Computed values

r2SCAN predicts that SrCrMnO4 (space group Pmmn, No. 59) has a net magnetic moment of 0.00 μB per atom.